Computed values

Formula	Space group	System	Theory	Remark	Result
Co-Ga compound CoGa3	P42/mnm	-1.5% uniaxial deformation along [001], cell otherwise fixed	DFT-PBEsol	-	mean distance to the closest neighbouring atom 2.333 Å; smallest first-neighbour distance of gallium 2.331 Å; longest Ga bond length in the first coordination shell 2.831 Å
Pt3S2Se4	P-3m1	+1.5% uniaxial deformation along [11-20], cell otherwise fixed	PBE+D3(BJ)	-	mean distance to the closest neighbouring atom 2.476 Å; smallest first-neighbour distance of platinum 2.436 Å; longest Pt bond length in the first coordination shell 2.523 Å
Hf2Fe4SnC	P4/mmm	on the lattice of Ti2Fe4SnC	DFT-PBEsol	-	mean distance to the closest neighbouring atom 2.426 Å; mean first-shell distance ⟨R⟩ for the Hf site 2.564 Å
YGaAl2N4	Pmmm	on the lattice of YScAl2N4	DFT-PBEsol	-	mean distance to the closest neighbouring atom 2.151 Å; average nearest-neighbor distance at the 6-coordinate Ga site 2.145 Å
HfZrMoSe6	-	sheet	DFT-PBE	-	mean distance to the closest neighbouring atom 2.628 Å; thickness t measured between outermost atomic centres 3.226 Å; a 6.333 Å; average nearest-neighbor distance at the 6-coordinate Mo site 2.613 Å
GeSi4C5	Cm	+4.5% biaxial strain in (100), no Poisson relaxation	DFT-r2SCAN	-	mean distance to the closest neighbouring atom 1.863 Å; smallest first-neighbour distance of germanium 2.005 Å; longest Ge bond length in the first coordination shell 2.012 Å
ZrSSe	-	atomically thin sheet, under an in-plane biaxial strain of +1%	DFT-PBEsol	-	mean distance to the closest neighbouring atom 2.594 Å; thickness t measured between outermost atomic centres 2.990 Å; smallest first-neighbour distance of zirconium 2.547 Å; longest Zr bond length in the first coordination shell 2.688 Å
hafnium zirconium titanium oxide (Hf2ZrTiO8)	P-42m	+1.5% biaxial strain in (001), no Poisson relaxation	DFT-PBEsol	-	mean distance to the closest neighbouring atom 2.000 Å; smallest first-neighbour distance of zirconium 2.091 Å; longest Zr bond length in the first coordination shell 2.374 Å
TiNbFe4	F-43m	on the lattice of ZrNbFe4	DFT-PBE	doubtful	mean distance to the closest neighbouring atom 2.583 Å; average nearest-neighbor distance at the 16-coordinate Ti site 2.898 Å
yttrium indium aluminum oxide (YInAl2O6)	R32	-3% biaxial strain in (0001), no Poisson relaxation	DFT-PBE	-	mean distance to the closest neighbouring atom 1.920 Å; smallest first-neighbour distance of indium 2.086 Å; longest In bond length in the first coordination shell 2.086 Å
delta-TiH2	Fm-3m	+2.4% uniaxial deformation along [111], cell otherwise fixed	DFT-r2SCAN	-	mean distance to the closest neighbouring atom 1.920 Å; smallest first-neighbour distance of titanium 1.920 Å; longest Ti bond length in the first coordination shell 1.940 Å
InAl5N6	P3m1	+5.4% shear strain between [0001] and [11-20]	DFT-PBEsol	-	mean distance to the closest neighbouring atom 1.907 Å; smallest first-neighbour distance of nitrogen 1.877 Å; longest N bond length in the first coordination shell 2.065 Å